First-principles data

formula  system  method  remark  shortest Sb-Co distance from the solute [Å]  shortest Sb-Si distance from the solute [Å]  Bader charge of the Sb solute [e]  Voronoi volume of the Sb solute [Å³]
Sb substituting for Si at the coincidence interface of Si-terminated CoSi2(111) with Ru(0001)  most stable site, one solute atom per 0.86 nm², matched at 7:13 surface cells, rotated by 5.2°, Ru strained by 2% and 2%  r²SCAN  an idealized interface, with no sites tried inside the Ru  2.43  2.71  0.30  15.7